Σ5 (310)[001] symmetric tilt coincidence-site-lattice boundary in CsCl-type RhAl with Nb occupying the Rh site, substituting for Rh 1.3 Å from the boundary plane, one solute atom per 0.84 nm² / r²SCAN (remark: not checked against measurements) / E_seg vs. substitutional solute in bulk RhAl (E_seg < 0: segregation favored): -1.15 eV